First-principles data

r²SCAN predicts that SnNi₂S₄ (Cmmm) has a density of 4.92 g/cc, an E_compound − E_competing phases of 50 meV per atom and a cohesive energy Ec of 3.92 eV per atom. r2SCAN+rVV10 gives Rb2AgBSe4 (Cm) an enthalpy of formation of -0.6 eV per atom. PBEsol gives ThCeN₃ (P2₁/c) an enthalpy of formation of -1.4 eV per atom. the learned potential PET-OMATPES, at its own relaxed structure and not DFT's gives Tl3Cr4O12 (R3) a MLIP-relaxed volume of 16.35 Å³/atom and a MLIP energy above competing phases (MLIP-relaxed structures) of 52 meV per atom. r2SCAN+rVV10 predicts that SrNi3O6 (C2/m) has a calculated minimum vertical gap between the valence and conduction bands of 0.66 eV. r²SCAN predicts that RbCsCl₂ (P4/mmm) has an ion-clamped dielectric constant (r²SCAN) of 2.69. r²SCAN gives CsPbO(CO3) (C2) an enthalpy of formation of -1.5 eV per atom. r2SCAN+U fit to orders, mean field gives NeFe₂F₆ (Fm3̄m) a MFA antiferromagnetic transition temperature T_N by energy-mapping analysis of 644 K. PBE gives GaTl₂F₅ (P2₁/m) a density of 5.80 g/cc, an E_compound − E_competing phases of 6 meV per atom and a cohesive energy Ec of 3.79 eV per atom. r²SCAN gives AlMnPt₂ (P4/mmm) a mean atomic volume of 15 Å³/atom. r²SCAN predicts that Os₃ReTh₂ (Cmcm) has a net magnetization of 0.0 Bohr magnetons per atom. r²SCAN predicts that Cu3Au-type Ir₃Pa has a net magnetization of 0.0 Bohr magnetons per atom. PBE predicts that Na3Ni2SbO6 (C2/m) has a density of 4.98 g/cc, an E_compound − E_competing phases of 36 meV per atom and a cohesive energy Ec of 4.17 eV per atom. r2SCAN+rVV10 predicts that W₃Te₂S₁₅ (P1) has a mean atomic volume of 25 Å³/atom. r2SCAN+U gives Mn₂PrSb₃O₁₂ (P3) (remark: 4f moments left out; the magnetic order is undecided) a highest magnetic moment on any atom of 4.24 μ_B, a μ0M of 0.41 T and an energy advantage of parallel spin alignment over the best alternative arrangement of 0.0 meV per magnetic atom. PBE+U predicts that Fe₄La₂Sr₂O₁₁ (Amm2) has a mean atomic volume of 13 Å³/atom. PBEsol predicts that natisite-type TiLi₂SiO₅ has an enthalpy of formation of -2.8 eV per atom. r²SCAN gives FeSbTe (P2₁/c) a net magnetization of 0.0 Bohr magnetons per atom. r2SCAN+U predicts that Co3Fe9O16 (P2) has a mean atomic volume of 11 Å³/atom. PBEsol gives V₃KTe₃ (P6̄) a highest magnetic moment on any atom of 1.19 μ_B, a μ0M of 0.11 T, a magnitude of the spin polarization at the Fermi level of 43 % and an energy advantage of parallel spin alignment over the best alternative arrangement of 43 meV per magnetic atom. r²SCAN predicts that Pb₂Pt (Pa3̄) has a bulk modulus B of 79 GPa. r²SCAN predicts that Mo₄KS₈ (P6̄m2) has a density of 3.75 g/cc, a cohesive energy Ec of 4.62 eV per atom and an electronic density of states at the Fermi level N(EF) of 0.38 per eV per atom. r²SCAN gives LiNb3O2N2 (P63/mmc) a density of 7.08 g/cc, an E_compound − E_competing phases of 24 meV per atom, a cohesive energy Ec of 6.47 eV per atom and an electronic density of states at the Fermi level N(EF) of 0.14 per eV per atom. PBE predicts that La3GaBr3 (Pm-3m) has a calculated band-gap energy of 0.0 eV. r2SCAN+U gives VPdAgO₄ (Fdd2) a density of 6.07 g/cc and an E_compound − E_competing phases of 68 meV per atom. r²SCAN predicts that IrInS₃ (P2₁/c) has a calculated band-gap energy of 1.3 eV. GW (G0W0@r2SCAN) gives Ba₃P₁₄ (C2) (start: r²SCAN) a calculated band-gap energy of 2.4 eV. r2SCAN+U predicts that FeNa₂O₃ (C2/c) has an enthalpy of formation of -1.6 eV per atom. r2SCANh predicts that MgLiAs (F4̄3m) has a mean atomic volume of 19 Å³/atom. PBE gives Rh₃La₄As₂Te₂ (Imm2) a density of 7.64 g/cc, an E_compound − E_competing phases of -30 meV per atom, a cohesive energy Ec of 5.34 eV per atom and an electronic density of states at the Fermi level N(EF) of 0.34 per eV per atom. r2SCAN+U predicts that VNa₂SiO₅ (P4/nmm) has a density of 3.25 g/cc and an E_compound − E_competing phases of -5 meV per atom. r2SCAN+U+rVV10 predicts that vacancy-ordered double perovskite TiCs₂Cl₆ has a net magnetization of 0.0 Bohr magnetons per atom.